Computed values

formula & space group & system & theory & remark & result & experiment \\
\hline
TiSi₃C₄ & #156 & +2.4% uniaxial deformation along [1-100] & GGA-PBEsol & - & atomic volume 11.1 Å³ per atom & - \\
anti-CdI2-type Ti2O & P-3m1 & +4.5% shear strain between [11-20] and [1-100] & PET-OMat-S (machine-learned potential) & - & lowest zone-center optical phonon frequency (negative if imaginary) 141.7 1/cm & - \\
L12 MnNi₃ & - & biaxially strained by +1.6% in the (001) plane, cell otherwise fixed & GGA-PBEsol & - & electronic density of states near the Fermi level (within about 0.2 eV) 1.105 states/eV per atom; average Fermi velocity 2.450 10⁵ m/s; spin polarization near the Fermi level 10.48 %; max. atomic spin moment m_s 3.147 Bohr magnetons; strain energy 7.221 meV/atom; half-trace of the in-plane stress tensor (compression negative) 6.546 GPa & unstrained MnNi3 (Pm-3m): ordered moment = 3.2 μB (for Mn, ordered alloy) \\
antiperovskite Sr₃SnO & - & - & HSE & - & calculated energy gap 0.22 eV & - \\
α-PbO2-type GeO2 & Pbcn & - & HSE & - & a-axis length 4.307 Å; lattice parameter b 5.316 Å; cell length c 4.761 Å; mass density 6.375 g/cc; mean nearest-neighbour distance 1.864 Å; d_min(Ge–first shell) 1.864 Å & GeO2 (phase not stated): density = 4.228 g/cm³ (given as specific gravity) \\
GaBr₂I & #2 & at 4 GPa & HSE06+D3 & without LO-TO splitting & ω_max(Γ) 325 1/cm & - \\
Ti₃TaNb₂W₃Al₃ & #44 & - & GGA-PBEsol & doubtful: differences from other cells or methods may come from unequal k-meshes, smearings or other settings & highest Γ-point phonon frequency of the simulation cell 341.6 1/cm & - \\
TaNb₂Al intermetallic & #123 & - & HSE & doubtful & average Fermi velocity 4.212 10⁵ m/s & - \\
Mg2Cd3S4Se & R3m & -1.5% biaxial strain in the (10-10) plane & HSE & - & a-axis length 4.169 Å; cell length c 49.95 Å; mass density 3.993 g/cc; mean nearest-neighbour distance 2.498 Å; d_min(S–first shell) 2.432 Å; maximum distance from S to its first-shell neighbors 2.538 Å & - \\
RhIr2 & I4/mmm & on the lattice of RhCu2 & r²SCAN & - & phonon resistivity ρ_ph perpendicular to c at room temperature 2.995 μΩ·cm; c-axis electron-phonon resistivity at room temperature 3.828 μΩ·cm; electron-phonon interaction constant lambda 0.324; conduction-electron mean free path at room temperature 12.57 nm & - \\
K₂AgLiTeSe & #24 & - & r²SCAN & doubtful & harmonic mean of the directional hole effective masses 0.541 m₀ & - \\
nickel indium antimonide (Ni₂In₂Sb) & #164 & - & HSE & - & bulk modulus B_0 101 GPa & - \\